Q: What does DFT (r2SCAN) give for S2SnTl (space group R-3)?
A: The magnetization M is 0.00 μB per atom.